Within r²SCAN+U+rVV10, RbBiMnCl6 [P-31c] is found to have a calculated minimum direct energy gap of 4.06 eV and a calculated band-gap energy (incl. SOC) of 3.03 eV. Ba3GaAs [C2/m] was studied in r²SCAN+rVV10, where its net spin moment equals 0.00 μB/atom. Ni5AlAs2 [Immm] was studied in DFT-r2SCAN, where its mean Bader atomic volume of nickel equals 12.3 Å3, its mean Bader atomic volume of aluminum equals 7.1 Å3 and its mean Bader atomic volume of arsenic equals 15.9 Å3. Ca3Co4As4 [I-43m] was studied in DFT-HSE06, where its calculated band gap Eg equals 0.00 eV. La2Ni4PdSb3 [P-4m2] was studied in DFT-r2SCAN, where its mean Bader atomic volume of lanthanum equals 21.6 Å3, its mean Bader atomic volume of nickel equals 15.0 Å3, its mean Bader atomic volume of palladium equals 19.7 Å3 and its mean Bader atomic volume of antimony equals 23.8 Å3. Within DFT-HSE06, DyWO4Cl [C2/m] (remark: 4f levels left out) is found to have a calculated band gap Eg of 4.48 eV. LaMgTl [P-62m] was studied in DFT-r2SCAN, where its imaginary dielectric function ε2 (interband only) at 3 eV equals 9.6 and its imaginary dielectric function ε2 (interband only) at 5 eV equals 6.3. Ca2MgAg3 [P63/mmc] was studied in DFT-r2SCAN, where its mean Bader atomic volume of calcium equals 15.7 Å3, its mean Bader atomic volume of magnesium equals 10.2 Å3 and its mean Bader atomic volume of silver equals 31.7 Å3.